- BaHfN2 in I-42d: r²SCAN shifted to the HSE06 gap static index of refraction (electronic only) 2.41, optical dielectric constant 5.80, refractive index n (λ = 589 nm) 2.54, birefringence Δn at long wavelengths 0.087, double refraction for 589 nm light 0.099, Abbe coefficient 14
- Rh2O3(II)-type aluminium oxide: r²SCAN shifted to the HSE06 gap static index of refraction (electronic only) 1.74, optical dielectric constant 3.04, refractive index n (λ = 589 nm) 1.76, birefringence Δn at long wavelengths 0.003, double refraction for 589 nm light 0.003, Abbe coefficient 88; vs measured: Al2O3 (corundum, R-3c): size of the birefringence 0.008 (single crystal, visible); Al2O3 (phase not stated): refractive index 1.77 (at 589 nm), electronic permittivity 3.1 (square of refractive index)
- RbKCdPb in Ama2: r²SCAN shifted to the HSE06 gap + spin-orbit coupling static index of refraction (electronic only) 3.65, optical dielectric constant 13.3, refractive index n (λ = 589 nm) 3.12, birefringence Δn at long wavelengths 0.845, double refraction for 589 nm light 1.389, direct absorption edge (α = 1 μm⁻¹) 0.66 eV
- Sr2SnS5 in P2_12_12: r²SCAN shifted to the HSE06 gap static index of refraction (electronic only) 2.39, optical dielectric constant 5.70, refractive index n (λ = 589 nm) 2.55, birefringence Δn at long wavelengths 0.076, double refraction for 589 nm light 0.098, direct absorption edge (α = 1 μm⁻¹) 2.70 eV
- Zn5In2S8 in I-4m2: r²SCAN shifted to the HSE06 gap static index of refraction (electronic only) 2.33, optical dielectric constant 5.43, refractive index n (λ = 589 nm) 2.45, birefringence Δn at long wavelengths 0.011, double refraction for 589 nm light 0.015, direct absorption edge (α = 1 μm⁻¹) 2.71 eV
- K2LiSbS4 in I-42m: r²SCAN+rVV10 shifted to the HSE06 gap static index of refraction (electronic only) 2.12, optical dielectric constant 4.48, refractive index n (λ = 589 nm) 2.21, birefringence Δn at long wavelengths 0.117, double refraction for 589 nm light 0.141, Abbe coefficient 15
- Na3TiCl7 in Cm: r²SCAN+rVV10 shifted to the HSE06 gap static index of refraction (electronic only) 1.87, optical dielectric constant 3.51, refractive index n (λ = 589 nm) 1.99, birefringence Δn at long wavelengths 0.079, double refraction for 589 nm light 0.171, direct absorption edge (α = 1 μm⁻¹) 2.73 eV
- demicheleite-(I) (BiSI) in Pnma: r²SCAN shifted to the HSE06 gap + spin-orbit coupling static index of refraction (electronic only) 3.16, optical dielectric constant 10.0, refractive index n (λ = 589 nm) 3.95, birefringence Δn at long wavelengths 0.511, double refraction for 589 nm light 0.897, direct absorption edge (α = 1 μm⁻¹) 1.74 eV